Computed values

According to RPBE on r²SCAN+rVV10 geometries, a short-circuited TiN(111)/Hf₀.₅Zr₀.₅O₂(001)/TiN(111) capacitor with a polar Pca2_1 film and Ti-terminated electrodes (8 cation planes thick, ordered alloy, rock-salt TiN strained to fit the film, abrupt single-domain model, polarization counted from cubic fluorite, with 1/6 O removed for each outermost cation at its top interface) (remark: not checked against measurements; a band edge is near the Fermi level in r2SCAN+rVV10, so carriers may spill into the film; electrons in the film probably pin an interface's barrier; such voltages were far off in lab checks, mostly with the wrong sign) has a built-in bias from the top-minus-bottom electron barrier difference at zero electric displacement of 0.01 V.